Calculated properties

According to DFT (r2SCAN), iridium at the Σ17 (530)[001] symmetric tilt boundary of bcc Mo (Mo substitutional site, 1.9 Å off the boundary plane, 1 solute/0.87 nm²) (remark: this method missed its lab check) has an E_seg relative to a substitutional site in bulk Mo (negative if bound) of -0.71 eV.